Crystal	Space group	Functional	Result
Pd9Al2Sn	P4/mmm, #123	r²SCAN	ratio of absorption cross-section to particle volume for a small sphere suspended in water at wavelengths of 400 to 700 nm 13 μm²/μm³; ratio of absorption cross-section to particle volume for a small sphere suspended in water at wavelengths of 700 to 1350 nm 4.0 μm²/μm³
Bi2(SeO3)2(SeO4)	C2/c, #15	r²SCAN	Vzz(Bi) -28.0 ×10²¹ V/m²; EFG asymmetry parameter η at the Bi site 0.28; magnitude of CQ(Bi) 286 MHz; frequency of the uppermost Bi NQR line 47.3 MHz
CsHg2F5	Immm, #71	r2SCAN with spin–orbit coupling	SOC-induced valence-band spin splitting 0.00 meV; linear-in-k valence-band spin-splitting parameter 0.00 eV Å; energy separation of the spin-split conduction bands 0.00 meV; spin-splitting strength α in the conduction band 0.00 eV Å
Cs2CaEuBi2	P-4m2	r2SCAN+rVV10	average volume per atom 45.9 Å3/atom